With r²SCAN+rVV10, we obtain for Ra(NO3)2 (R-3m) (non-spin-polarized) a mean atomic volume of 14.7 Å^3/atom. Calculations on NaNi2Al2Ge2SbO12 (C2) with r²SCAN+U yield a mean atomic volume of 12.0 Å^3/atom.